GeSi3 (space group P2/m), +0.5% uniaxial strain along [100] | PBE | lattice parameter a 6.477 angstrom | b 3.906 angstrom | cell length c 6.746 angstrom | mass density 3.053 g/cm³ | mean nearest-neighbor separation 2.380 angstrom | shortest Si nearest-neighbour distance 2.345 angstrom
ZnCdW2O8 (space group P2) | r²SCAN | volume 11.9 Å³ per atom
Cr2I2OSe (space group Pmm2, #25) | PBEsol | N(E) within ~0.2 eV of EF 0.356 states/eV per atom | spin polarisation of the electronic states near the Fermi level 99.08 % | maximum atom-resolved spin moment 3.505 μB
NbO5Ta (space group Cm, #8) | r²SCAN | volume 13.9 Å³ per atom